| Compound | Symmetry | System | observed | Theory | Remark | Surface energy [J/m2] |
|---|---|---|---|---|---|---|
| MgZnO2 | P4/mmm | (110) surface, 8.5 Å film | - | SevenNet-0 (machine-learned potential) | - | 0.72 |
| W₅Mo | Cmmm | (010)-oriented surface, 6.8-Å-thick slab | - | r2SCAN+SOC | doubtful: it includes the strain energy of another functional's geometry | 3.55 |
| rock-salt ZrC | Fm-3m | (001) surface, 14.1 Å film | ZrC (Fm-3m): mean surface energy 0.9 J/m² | PBE | - | 1.58 |
| Ni₂MnIn | Fm3̄m | (110)-oriented surface, 6.4-Å-thick slab | - | PBE | - | 1.35 |
| Ni₅Li₄Ga | P4/m | (110)-oriented surface, 8.8-Å-thick slab | - | PBE | - | 1.26 |
| ordered Sn₀.₅Si₀.₅O₂ | Cmmm | (010)-oriented surface, 9.7-Å-thick slab | - | PBE | doubtful: it includes the strain energy of another functional's geometry | 1.14 |
| Mg2Ge3O8 | C2/m | (100) surface, 14.6 Å film | - | PBE+D3(BJ) | doubtful: it includes the strain energy of another functional's geometry | 1.26 |
| Ga₃SbAs₂ | P3m1 | (112̄0)-oriented surface, 10.4-Å-thick slab | - | PBE | - | 0.46 |
| anti-CdI2-type tantalum hemicarbide | - | (101̄0)-oriented surface, 8.0-Å-thick slab | - | PBE | doubtful: it includes the strain energy of another functional's geometry | 3.78 |
| TaInSe₂ | P6̄m2 | (112̄0)-oriented surface, 8.5-Å-thick slab | - | PBEsol | - | 1.00 |
| anatase hafnium oxide | I4₁/amd | (110)-oriented surface, 5.7-Å-thick slab | - | LDA | doubtful: it includes the strain energy of another functional's geometry | 1.77 |
| CoPd2Ni | Pmm2 | (110) surface, 10.6 Å film | - | RPBE | doubtful: it includes the strain energy of another functional's geometry | 1.20 |
| NaYAgIn | P4mm | (110)-oriented surface, 5.1-Å-thick slab | - | PBE | - | 0.55 |
| alpha-lead fluoride | - | (010)-oriented surface, 7.7-Å-thick slab | - | PBE | doubtful: it includes the strain energy of another functional's geometry | 0.37 |
| L10 NiPt | P4/mmm | (110)-oriented surface, 3.8-Å-thick slab | - | LDA (VWN) | doubtful: it includes the strain energy of another functional's geometry | 2.64 |
| FeNiB₂ | Pmn2₁ | (010)-oriented surface, 5.1-Å-thick slab | - | PBE | doubtful: it includes the strain energy of another functional's geometry | 2.64 |
| PbSi₂Ge₃ | P3m1 | (112̄0)-oriented surface, 8.3-Å-thick slab | - | PBEsol | doubtful: it includes the strain energy of another functional's geometry | 0.81 |
| GaSnTe₂ | P4/mmm | (110)-oriented surface, 15.2-Å-thick slab | - | r2SCAN | - | 0.19 |
| PbTe (lead telluride) | P6₃/mmc | (010)-oriented surface, 15.5-Å-thick slab | - | PBEsol | - | 0.31 |
| KCaCO₃F | P6̄m2 | (112̄0)-oriented surface, 12.7-Å-thick slab | - | PBE+D3(BJ) | - | 0.69 |
| ordered InP₀.₅Sb₀.₅ | R3̄m | (112̄0)-oriented surface, 8.0-Å-thick slab | - | PBE+D4 | doubtful: it includes the strain energy of another functional's geometry | 0.73 |
| MnP-type palladium monosilicide | - | (001)-oriented surface, 6.2-Å-thick slab | - | PBE | - | 1.50 |
| monoclinic zirconia | P2₁/c | (001)-oriented surface, 7.8-Å-thick slab | ZrO2 (monoclinic, P21/c): mean surface energy 2.9 J/m² (surface enthalpy, hydrated surface, averaged over facets, calorimetry on nanoparticles) | LDA | doubtful: it includes the strain energy of another functional's geometry | 1.75 |
| MgSnCS | R3m | (112̄0)-oriented surface, 3.8-Å-thick slab | - | LDA | - | 0.67 |